Crystal, Case, Method, Remark, "Log10 of the rate constant of crossing the barrier in s⁻¹ (from the adsorbed state, 800 °C)", "Log10 of the rate constant of crossing the barrier in s⁻¹ (from the adsorbed state, 1000 °C)"
H-covered Si(001)-2×1, "reaction Si3H8(g) + H* → Si2H5* + SiH4(g) (exchange with a surface group; the molecule's Si atom gives one of its own H atoms to the leaving group, and takes the surface's) at a surface Ge atom next to Si, 2.36 nm² cell", transition-state theory on rev-vdW-DF2//r²SCAN+rVV10, not checked against measurements, 5.2, 6.4